Simulation summary

Rb2PdO2 [Immm] | GGA-PBEsol | atomic volume: 17.5 Å³/atom